Simulation summary

| compound | space group | case | functional | magnetic moment [μB per atom] |
|---|---|---|---|---|
| trigonal V3TaTi2C4 | P-3m1 | under 12 GPa | r2SCAN+rVV10 | 0.23 |